{"formula": "low-density a-InGaZnO4 model with ρ = 5.24 g·cm⁻³", "case": "In atom (with a share of the trapped electrons; neighbours O at 2.14, 2.18, 2.22 and 2.47 Å; nearest metal In at 2.93 Å; 1.75 Å from the defect) at an O vacancy (charge 0; the missing O was bonded to 2 In and 1 Zn; nearest metals In at 1.6 Å, In at 1.7 Å, Zn at 2.2 Å, Ga at 3.2 Å and Zn at 3.3 Å)", "xc": "HSE06 ΔSCF on r²SCAN geometries", "remark": "not checked against measurements; a learned potential made the glass", "ΔBE(In 3d) relative to the In mean in the defect-free film [eV]": -0.33}